{"compound": "OH-terminated α-cristobalite SiO₂(101) bearing 4.9 single Si–OH groups per square nanometer", "system": "surface O atom (bonded to Si, and to N of the adsorbate; 0.1 Å below the adsorbate-free surface's top heavy atom) beside reacted NH (turned into NH2 (with H from the slab, on O)), coverage 0.61 × 10¹⁴ cm⁻²", "method": "r2SCAN+rVV10", "remark": "other products may be lower", "O-Si bond distance [Å]": 1.64, "d(O–N_ads) [Å]": 1.44}